Calculated properties

[optB86b-vdW on r2SCAN geometries] Al₂Au (space group Fm3̄m, cubic), zinc incorporated on the gold sublattice (ZnAu), rich limits from the elemental reference phases or the onset of spontaneous vacancy formation, neglecting secondary compound phases (remark: not checked against measurements): solution energy (Au-rich, Zn from bulk Zn) = 1.43 eV, solution energy (Al-rich, Zn from bulk Zn) = 0.11 eV
[BEEF-vdW on rescaled rev-vdW-DF2 geometries] TiN(100) surface with one Ti atom 2.2 Å below it replaced by Sb (remark: the same calculation in rev-vdW-DF2 missed its lab check on pure metals; run without spin, though it may be magnetic): substitution energy (Sb taken from gaseous SbH3 minus 3/2 H2, Ti returned to solid Ti) = 6.80 eV, segregation energy (from the like site 4.2 Å deep, negative if this site is favored) = 0.27 eV
[r2SCAN+rVV10] adsorbate-free amorphous InGaZnO₄, band of the antisymmetric deformation of CH3 bonded to Al (4 modes per cell) at the reacting site before the step AlMe2* → AlMe* + Me* (earlier: AlMe3 monomer dissociates at its bond to Me), supercell cross-section 1.2 nm² (remark: not checked against measurements; one small patch, and a learned potential made the glass): infrared intensity (per cell, field normal to the surface) = 3.6 km/mol
[r2SCAN + one-dimensional multiphonon theory with HSE06 coupling] zinc-blende GaP (space group F-43m), vacancy of Ga, net spin 1 μB at charge -2 and 0 μB at charge -3 (remark: the carrier changes its orbital on the way; from an extrapolated curve; other routes probably dominate; such values missed their lab check badly, and real capture can be far faster): direct multiphonon capture cross-section at 300 K (electron capture at charge -2) = 3e-24 cm²
[G0W0@ωB97X-D3(BJ)//ωB97X-D3(BJ)] gaseous SiCl3(StBu), name: (tert-butanethiolato)trichlorosilane (remark: not checked against measurements): binding energy of occupied level 17 (counted from the highest, with levels of like energy grouped) = 22.3 eV, binding energy of occupied level 18 (counted from the highest, with levels of like energy grouped) = 22.8 eV, binding energy of occupied level 19 (counted from the highest, with levels of like energy grouped) = 25.3 eV, binding energy of occupied level 20 (counted from the highest, with levels of like energy grouped) = 26.2 eV, binding energy of occupied level 21 (counted from the highest, with levels of like energy grouped) = 26.5 eV
[HSE06-D3(BJ)//r2SCAN+rVV10] α-cristobalite SiO2(101) with 4.9 single silanols per nm², reaction O-W(NtBu)2(NMe2)* + H → O-W(NtBu)2* + HNMe2 (ligand's removal by a hydrogen atom; following O-H* + W(NtBu)2(NMe2)2 → O-W(NtBu)2(NMe2)* + HNMe2; the grafted W is bonded to one O of the surface), 1.63 nm² cell (remark: not checked against measurements; the surface has already gained unpaired spins): activation barrier (from the adsorbed state) = 0.41 eV
[PBEsol ΔSCF on r2SCAN+rVV10 geometries] hydroxylated wurtzite ZnO(101̄0) bearing terminal OH, bridging OH and H₂O at 3.0, 3.0 and 3.0 per nm² respectively, surface Zn atom (bonded to 3 O, and to S of the adsorbate; 1.4 Å below the adsorbate-free surface's top heavy atom) beside reacted EtSH (split into C2H5S (on Zn) and H2O (with OH from the slab, with no bond to the surface)), at a coverage of 0.75/nm² (remark: its lab check passed, but had no case like this; other products may be lower): core-level Zn 2p3/2 binding-energy shift (relative to the substrate's own line) = 0.09 eV
[r2SCAN+rVV10] interstitial O near the interface of amorphous HfO2 on monolayer WSe2, 0.2 Å into the monolayer WSe2 from interface 1, bonded to 1 Hf + 1 Se at charge 0, bonded to 3 Hf at charge -2 (remark: one site in one model; the defect moves or rebonds away from this site; its depth differs with its charge; the same calculation in HSE06 missed its lab check): effective correlation energy U (charge -1) = -2.47 eV
[r2SCAN ΔSCF] ZrHfO₄ (space group Pc, monoclinic), tantalum incorporated on the hafnium sublattice next to silicon incorporated on the hafnium sublattice (TaHf–SiHf), polar orthorhombic phase, Hf and Zr in alternate (001) planes, charge -1, atom: Ta with 7 O at 1.93 to 2.19 Å, part of the defect (remark: such values missed their lab check, which had only other elements; the frozen core may make Ta's shifts 10 to 20% too large; less sure, as charge may have moved towards the hole): core-level Ta 4f binding-energy shift (relative to Ta on Hf's site at charge +1) = -1.37 eV, final-state (screening) part of the Ta 4f shift (relative to Ta on Hf's site at charge +1) = -0.50 eV
[rev-vdW-DF2//r2SCAN+rVV10] β-Si₃N₄(0001) terminated with 6.0 NH₂ and 6.0 NH groups per nm², reaction N-H* + B2H6 → N-B2H5* + H2 (first ligand exchange), periodic surface cell, 1.50 nm² (remark: r2SCAN+rVV10 missed its lab check on barriers; a higher saddle may lie on the way; other bonds change too; the saddle covers only a later part of the step; the saddle covers only part of the step): reverse barrier (from the adsorbed products) = 1.64 eV
[r2SCAN on HSE06 geometries] HfO2 (space group Pca21), Y on Hf's site next to Zr on Hf's site, charge +1, spin 1, about C1 symmetry, nucleus: O with 2 Hf at 2.10 to 2.14 Å, 1 O at 2.31 Å and 1 Y at 2.37 Å, 4.39 Å from the atom with the most spin (remark: the electron may be partly the host's own; in a test radical the isotropic part was over 25% off the all-electron value): isotropic ¹⁷O hyperfine coupling a = -38.3 MHz, axial ¹⁷O hyperfine coupling b (A∥ = a + 2b) = -40.5 MHz
[LAK on r2SCAN geometries] amorphous ternary oxide containing indium and gallium in a mole ratio of 1 to 2, Ga atom (neighbours O at 1.87, 1.88 and 1.95 Å; H at 2.19 Å; nearest metal Ga at 2.72 Å; 1.77 Å from the defect) with the most spin in its sphere at an O vacancy holding one H (charge 0; as H on metal; the missing O was bonded to 2 In and 2 Ga; nearest metals Ga at 1.8 Å, In at 2.0 Å, In at 2.3 Å, Ga at 2.5 Å and Ga at 3.7 Å) (remark: not checked against measurements; a learned potential made the glass; it may ionize in a larger cell; the isotropic part lacks core polarization; this form is never the stable one in HSE06): isotropic ⁶⁹Ga hyperfine coupling = 3986 MHz, principal ⁶⁹Ga hyperfine value (smallest in size) = 3907 MHz, principal ⁶⁹Ga hyperfine value (middle in size) = 3909 MHz, principal ⁶⁹Ga hyperfine value (largest in size) = 4142 MHz
[r2SCAN on HSE06 geometries] C-type Y₂O₃, interstitial hydrogen atom next to fluorine incorporated on the oxygen sublattice (Hᵢ–F_O), charge -1, spin 1/2, about C1 symmetry, nucleus: F with 4 Y at 2.35 to 2.46 Å and 1 H at 2.48 Å, part of the defect, 2.35 Å from the atom with the most spin (remark: in a test radical the isotropic part was over 25% off the all-electron value): isotropic ¹⁹F hyperfine coupling a = 12.4 MHz, axial ¹⁹F hyperfine coupling b (A∥ = a + 2b) = 2.18 MHz
[PW6B95-D3(BJ)//ωB97X-D3(BJ)] protolysis reaction TaBr₅(g) + (CH₃)₂NNH₂(g) → Ta(CH₃N(CH₃)NH)Br₄(g) + HBr(g) (remark: the same calculation in ωB97M-V missed its lab check on transition metals' reaction enthalpies): reaction enthalpy at 298 K = -29.0 kJ/mol
[HSE06 ΔSCF] amorphous HfO2 on amorphous InGaZnO4, Hf atom (bonded to 5 O at 1.94 to 2.12 Å; 2.4 Å from the defect's centre; 1.2 Å into the amorphous HfO2 from the interface) at an O vacancy (charge +2; 1.8 Å into the amorphous HfO2 from the interface) in a stack (remark: atoms' shifts narrowly missed their lab check; one small model of the interface; the frozen core made Hf's shifts 21% too large in test molecules): core-level Hf 4f binding-energy shift (relative to the same atom without the defect) = 0.61 eV
[HSE06 ΔSCF on r2SCAN geometries] amorphous indium gallium zinc oxide with an atomic ratio of In:Ga:Zn = 1:1:4, Zn atom (neighbours O at 1.91, 1.98, 2.07, 2.07 and 2.19 Å; nearest metal Zn at 2.83 Å), quenched structure 6, no defects (remark: not checked against measurements; a learned potential made the glass): core-level Zn 2p binding-energy shift (relative to its element's mean in the defect-free film) = -0.58 eV